Calculated properties

r²SCAN-D4//ωB97X-D3(BJ) gives the gas-phase dissociative ionization e⁻ + BBrI2 → BBrI⁺ + I + 2 e⁻ (remark: not checked against measurements) a thermochemical reaction threshold ΔE(0 K) of 10.29 eV.
B2GP-PLYP-D3(BJ)//ωB97X-D3(BJ) gives e + CHFBrI → H + CFBrI+ + 2e (dissociative ionization, gas phase) (remark: this method's mean absolute error is over its lab check's limit) a thermochemical reaction threshold ΔE(0 K) of 11.73 eV.
CCSD(T)//ωB97X-D3(BJ) gives dissociative ionization of gaseous SbOCl into SbO + Cl⁺ + 2 e⁻ by electron impact (remark: not checked against measurements) a thermochemical reaction threshold ΔE(0 K) of 16.28 eV.
B2GP-PLYP-D3(BJ)//ωB97X-D3(BJ) gives dissociative ionization of gaseous WSF into WF + S⁺ + 2 e⁻ by electron impact (remark: not checked against measurements) a thermochemical reaction threshold ΔE(0 K) of 16.10 eV.
PBE0-D3(BJ)//ωB97X-D3(BJ) gives the gas-phase dissociative ionization e⁻ + Si(OH)3(OMe) → Si(OH)3⁺ + OCH3 + 2 e⁻ (remark: not checked against measurements) a thermochemical reaction threshold ΔE(0 K) of 11.81 eV.
r²SCAN-D4//ωB97X-D3(BJ) gives the gas-phase dissociative ionization e⁻ + FeCpH(CO) → FeH(CO) + Cp⁺ + 2 e⁻ (remark: not checked against measurements) a thermochemical reaction threshold ΔE(0 K) of 11.50 eV.
B2GP-PLYP-D3(BJ)//ωB97X-D3(BJ) gives dissociative ionization of gaseous TeO<sub>2</sub>Br<sub>2</sub> into TeOBr<sub>2</sub> + O⁺ + 2 e⁻ by electron impact (remark: not checked against measurements) a thermochemical reaction threshold ΔE(0 K) of 15.64 eV.
B2GP-PLYP-D3(BJ)//ωB97X-D3(BJ) gives the gas-phase dissociative electron attachment e⁻ + MgCpH → MgCp⁻ + H (remark: not checked against measurements) a thermochemical reaction threshold ΔE(0 K) of 2.00 eV.